Within LAK, Ti3C2N (space group Immm) (remark: doubtful: it includes the strain energy of another functional's geometry) is found to have a formation energy of -1.28 eV per atom. Within PET-OMAD-S (machine-learned potential), Pb2Ta (space group Fddd) is found to have a shear modulus (Hill average) of 46.35 GPa, a Young's modulus (Hill average) of 119.4 GPa, a Poisson's ratio (Hill average) of 0.288, a longitudinal speed of sound in a polycrystal of 3.333 km/s, a transverse speed of sound in a polycrystal of 1.820 km/s and an elastic Debye temperature of 210.8 K. CdMg2I6 (space group C2/m) (at 4 GPa) was studied in rMS-RPBEl, where its hole mass (harmonic mean over directions) equals 0.805 m_e. Within DFT (r2SCAN), SnRu2BaO6 (space group P4/mmm) is found to have a density of 7.284 g/cm³, a mean distance to the nearest neighbour of 2.147 Å, a lattice constant a of 3.980 Å, a lattice constant c of 7.977 Å and a mean distance from the Ru site to its 6 nearest neighbours of 1.992 Å. Within PET-OMAD-S (machine-learned potential), Ta8V (space group I4/mmm) is found to have a formation energy of 0.02 eV per atom. Within GLLB-SC, bismuth diselenide (space group C2/m) (+1.5% biaxial strain in the (001) plane) is found to have a calculated band gap of 1.39 eV. Within MACE-MPA-0 (machine-learned potential), Fe2Pt7 (space group P-31m) (+0.5% uniaxial strain along [0001]) is found to have an energy relative to the unstrained cell of 0.317 meV/atom and a uniaxial stress, positive in tension of 1.345 GPa. Within DFT (PBEsol), HgSbP (space group R3m) is found to have a formation energy of 0.13 eV per atom. NiZrGe (space group Pnma) (+1% uniaxial strain along [010]) was studied in DFT (PBEsol), where its density of states within about 0.4 eV of the Fermi level equals 0.500 states/eV per atom, its energy relative to the unstrained cell equals 0.872 meV/atom and its uniaxial stress, positive in tension equals 1.768 GPa. Within hybrid DFT (HSE06), Ba3Sc2Bi4 (space group C2/m) (-1.5% biaxial strain in the (100) plane) is found to have a calculated smallest direct gap of 0.997 eV. Sn8PdAgNi4 (space group C2/m) was studied in r²SCAN+rVV10, where its density of states within about 0.4 eV of the Fermi level equals 0.329 states/eV per atom. Ca2SiTe4 (space group P2/m) was studied in hybrid DFT (HSE06), where its calculated band gap equals 0.00 eV. Ir2Nb3 (space group P4/mmm) was studied in SOGGA11, where its volume equals 16.4 Å³ per atom. Fe4Co2PtNi3 (space group Amm2) (at 6 GPa) was studied in PET-OMat-S (machine-learned potential), where its volume equals 10.7 Å³ per atom. Within HSEsol, Co6SnTeSe (space group I4mm) (no spin) is found to have a density of states within about 0.4 eV of the Fermi level of 0.496 states/eV per atom. Y6Ag4AlGa (space group C2/m) (+0.8% biaxial strain in the (010) plane) was studied in DFT (r2SCAN), where its lattice constant a equals 15.48 Å, its lattice constant b equals 5.081 Å, its lattice constant c equals 8.922 Å, its density equals 6.142 g/cm³, its mean distance to the nearest neighbour equals 3.098 Å and its shortest distance from Y to its first shell of neighbours equals 3.068 Å.